Cu5ZnP2BiAs [Amm2]
functional: r²SCAN+D3(BJ)
DOS near E_F (about ±0.2 eV): 0.390 states/eV per atom

NbSe6Sn2 [C2/m, #12], lattice parameters set to NbPt2Se6 values
functional: r²SCAN+rVV10
DOS near E_F (about ±0.2 eV): 0.266 states/eV per atom

AlAs2B [P-6m2, #187]
functional: PBEsol+D3
remark: doubtful
DOS near E_F (about ±0.2 eV): 0.053 states/eV per atom

MnNi2Si [Fm-3m]
functional: r2SCAN
DOS near E_F (about ±0.2 eV): 0.518 states/eV per atom
average electron speed at the Fermi level: 5.194 10⁵ m/s
spin polarization around the Fermi energy: -25.46 %
largest on-site spin moment: 3.677 μ_B

MnNi [R-3m, #166]
functional: PBEsol
remark: doubtful
DOS near E_F (about ±0.2 eV): 1.647 states/eV per atom
average electron speed at the Fermi level: 2.793 10⁵ m/s

Co2Mo3RuSi3 [P3m1, #156]
functional: PBE
DOS near E_F (about ±0.2 eV): 0.640 states/eV per atom

BaNiOSe [Cmcm, #63]
functional: PBEsol
DOS near E_F (about ±0.2 eV): 0.756 states/eV per atom

GaSb [P4/mmm]
functional: RPBE
DOS near E_F (about ±0.2 eV): 0.478 states/eV per atom
average electron speed at the Fermi level: 9.973 10⁵ m/s

fcc Ag
functional: r2SCAN
remark: doubtful
DOS near E_F (about ±0.2 eV): 0.259 states/eV per atom

NiAg [R-3m]
functional: LDA
DOS near E_F (about ±0.2 eV): 1.000 states/eV per atom
average electron speed at the Fermi level: 3.180 10⁵ m/s
spin polarization around the Fermi energy: -42.57 %
largest on-site spin moment: 0.268 μ_B

MoNbS3Se, free-standing 2D crystal
functional: PBEsol
DOS near E_F (about ±0.2 eV): 0.468 states/eV per atom

fluorite-type GeO2
functional: PBEsol
remark: doubtful
DOS near E_F (about ±0.2 eV): 0.026 states/eV per atom
ΔE relative to P3221: 577.7 meV atom⁻¹